Simulation summary

LaSc2Co [P4/mmm] / DFT-r2SCAN / colour CIELAB (L*): 80 / colour CIELAB (a*): -1 / colour CIELAB (b*): 0.00 / colour CIELAB (C*): 2
CoCuPtTi [Pmmm, no. 47] / DFT-r2SCAN / electrons per atom (filled shells, Ti 3d): 2.9 / band centre from the Fermi level (filled shells, Ti 3d): -2.97 eV / electrons per atom (filled shells, Co 3d): 7.9 / band centre from the Fermi level (filled shells, Co 3d): -1.97 eV / electrons per atom (filled shells, Pt 5d): 9.0 / band centre from the Fermi level (filled shells, Pt 5d): -4.52 eV
Fr2KCuF6 [Fm-3m] / DFT-r2SCAN / sizes of spin moments (with spin-orbit coupling, Cu): 1.21 μB
CeN₆Nd₅ [C2/m, no. 12] / DFT-r2SCAN / formation energy: -1.63 eV/atom